Calculations on neutral antisite Se on the Mo sublattice (SeMo) (site 1 of 4) in ordered MoS₀.₂₅Se₁.₇₅ [P3m1] (36-atom cell, from the pure elements) with DFT (LDA) (remark: doubtful: it includes the strain energy of another functional's geometry) yield a defect formation energy of 5.03 eV.
With HSE06@PBE, we obtain for a (112̄0)-oriented CaMgS₂ surface [R3̄m] (7.7 Å film) an electron affinity (EA) of 2.16 eV.